Al2CuRu3 (10-10) (P-3m1, No. 164), 3.6 Å film / DFT (r2SCAN) / average nearest-neighbor distance ⟨dNN⟩ 2.434 Å / slab thickness between the outermost nuclei 2.698 Å / closest atom–atom distance 2.370 Å
Hg2CdSe2Te (110) (Cmc2_1, No. 36), 19.8 Å film / DFT (r2SCAN) / average nearest-neighbor distance ⟨dNN⟩ 2.674 Å / slab thickness between the outermost nuclei 18.33 Å / closest atom–atom distance 2.591 Å
Ni7In3 (C2/m), (100) surface, 13.0 Å film / DFT (r2SCAN) / average nearest-neighbor distance ⟨dNN⟩ 2.546 Å / slab thickness between the outermost nuclei 11.86 Å / closest atom–atom distance 2.468 Å
TlK2Cl3 (001) (Immm, No. 71), 13.3 Å film / hybrid DFT (HSE06) / average nearest-neighbor distance ⟨dNN⟩ 3.102 Å / slab thickness between the outermost nuclei 11.34 Å / closest atom–atom distance 3.044 Å
Y6Mg2C (001) (C2/m, No. 12), 11.4 Å film / DFT (PBEsol) / average nearest-neighbor distance ⟨dNN⟩ 2.615 Å / slab thickness between the outermost nuclei 8.544 Å / closest atom–atom distance 2.384 Å
Ga5PAs3Sb (010) (Cm, No. 8), 4.0 Å film / hybrid DFT (HSE06) / average nearest-neighbor distance ⟨dNN⟩ 2.384 Å / slab thickness between the outermost nuclei 3.227 Å / closest atom–atom distance 2.292 Å
SnCd2S2Se (11-20) (P3m1, No. 156), 4.0 Å film / DFT (r2SCAN) / average nearest-neighbor distance ⟨dNN⟩ 2.518 Å / slab thickness between the outermost nuclei 2.853 Å / closest atom–atom distance 2.422 Å
CoY2MgO6 (11-20) (R-3, No. 148), 8.1 Å film / DFT (r2SCAN) / average nearest-neighbor distance ⟨dNN⟩ 1.939 Å / slab thickness between the outermost nuclei 7.451 Å / closest atom–atom distance 1.739 Å
ZnCuAuRh (110) (F-43m, No. 216), 6.4 Å film / DFT (r2SCAN) / average nearest-neighbor distance ⟨dNN⟩ 2.577 Å / slab thickness between the outermost nuclei 4.428 Å / closest atom–atom distance 2.531 Å
Hf3Ti2C2N3 (Imm2), (010) surface, 6.7 Å film / DFT (r2SCAN) / average nearest-neighbor distance ⟨dNN⟩ 2.164 Å / slab thickness between the outermost nuclei 4.614 Å / closest atom–atom distance 2.083 Å
SnPd (10-10) (P6_3/mmc, No. 194), 3.5 Å film / DFT (r2SCAN) / average nearest-neighbor distance ⟨dNN⟩ 2.619 Å / slab thickness between the outermost nuclei 1.734 Å / closest atom–atom distance 2.619 Å
TiHf2Se6 (P-31m, No. 162), 2D form, 1 layer / HSE06+D3 / average nearest-neighbor distance ⟨dNN⟩ 2.589 Å / separation of the outermost nuclei along the surface normal 3.085 Å / unit-cell parameter a 6.370 Å
InCoIrSc (110) (F-43m, No. 216), 8.9 Å film / DFT (r2SCAN) / average nearest-neighbor distance ⟨dNN⟩ 2.606 Å / slab thickness between the outermost nuclei 7.363 Å / closest atom–atom distance 2.497 Å
RbAuSeS2 (C2/c), (100) surface, 9.1 Å film / hybrid DFT (HSE06) / average nearest-neighbor distance ⟨dNN⟩ 2.479 Å / closest atom–atom distance 2.212 Å
Au6GeBi2 (0001) (P-3m1, No. 164), 12.3 Å film / DFT (PBEsol) / average nearest-neighbor distance ⟨dNN⟩ 2.666 Å / slab thickness between the outermost nuclei 9.246 Å / closest atom–atom distance 2.525 Å
Cu3Ni4Co (11-20) (P3m1, No. 156), 4.9 Å film / DFT (PBEsol) / average nearest-neighbor distance ⟨dNN⟩ 2.373 Å / slab thickness between the outermost nuclei 3.633 Å / closest atom–atom distance 2.312 Å
NiSrGe2 (100) (Cmmm, No. 65), 8.3 Å film / DFT (r2SCAN) / average nearest-neighbor distance ⟨dNN⟩ 2.600 Å / slab thickness between the outermost nuclei 6.776 Å / closest atom–atom distance 2.329 Å
USb2O6 (C2/m), sheet, 2 layers / r2SCAN+D3(BJ) / average nearest-neighbor distance ⟨dNN⟩ 1.924 Å / separation of the outermost nuclei along the surface normal 8.163 Å / mean interlayer spacing ⟨d⟩ 4.909 Å
A-type terbium sesquioxide (0001), 5.8 Å film / DFT (PBEsol) / average nearest-neighbor distance ⟨dNN⟩ 2.277 Å / slab thickness between the outermost nuclei 4.123 Å / closest atom–atom distance 2.211 Å
FeMnAs (10-10) (P-62m, No. 189), 16.1 Å film / DFT (r2SCAN) / average nearest-neighbor distance ⟨dNN⟩ 2.421 Å / slab thickness between the outermost nuclei 15.19 Å / closest atom–atom distance 2.328 Å
Zn5SSe2Te2 (Cm), (010) surface, 4.1 Å film / hybrid DFT (HSE06) / average nearest-neighbor distance ⟨dNN⟩ 2.384 Å / slab thickness between the outermost nuclei 3.111 Å / closest atom–atom distance 2.259 Å
Cd5SeTe4 (100) (I-4m2, No. 119), 6.8 Å film / DFT (r2SCAN) / average nearest-neighbor distance ⟨dNN⟩ 2.744 Å / slab thickness between the outermost nuclei 5.058 Å / closest atom–atom distance 2.624 Å
AlIrTiMg (110) (F-43m, No. 216), 17.5 Å film / DFT (r2SCAN) / average nearest-neighbor distance ⟨dNN⟩ 2.631 Å / slab thickness between the outermost nuclei 16.92 Å / closest atom–atom distance 2.496 Å
FeYF6 (001) (Fm-3m, No. 225), 8.2 Å film / DFT (r2SCAN) / average nearest-neighbor distance ⟨dNN⟩ 1.952 Å / slab thickness between the outermost nuclei 8.198 Å / closest atom–atom distance 1.773 Å